Task: estimate the r2SCAN with semicore states result for an O atom (bonded to 1 In, 1 Ga and 1 Zn at 1.80 to 2.13 Å) in amorphous InGaZnO<sub>4</sub> with a low mass density of 4.75 g cm⁻³ (pristine structure from quench run 3) (remark: such values missed their lab check; a learned potential made the glass).
Answer: quadrupole coupling C_Q of ¹⁷O 5.78 MHz